* silver bismuth sulphide [R-3m], (01-12) surface: r2SCAN+rVV10 surface formation energy 0.56 J/m²
* Al2 Mn1 Ni1 O6 [P-1], (011) surface: r2SCAN+U surface formation energy 1.65 J/m²
* Dy3 Ge13 Rh4 [Pm-3n], (210) surface: r²SCAN surface formation energy 1.04 J/m²
* Al2 Ir3 Li2 Ru3 Sn3 Ta5 [C2], (42-1) surface: r²SCAN (remark: may be polar) surface formation energy 2.19 J/m²